## bare Re(0001), ordered monolayer of the phosphonic acid C4H11O3P (R-PO(OH)2 → RPO3H* + ½ H2, R = butyl), 5.08 molecules per nm², 1 per cell
rev-vdW-DF2 results
number of tail bonds in the gauche conformation: 0 per cell
⟨N_bonds⟩ (molecule–surface): 3 per molecule
mean d(O_mol–Re_surf): 2.28 Å

## Si (silicon), complex of a substitutional selenium impurity and a nickel interstitial defect (Se_{Si}–Ni_{i}), net magnetization 0 μB (q = +2), 1 μB (q = +1)
HSE results
(2+/+) charge transition level above the VBM: 0.48 eV
(2+/+) charge transition level below the CBM: 0.67 eV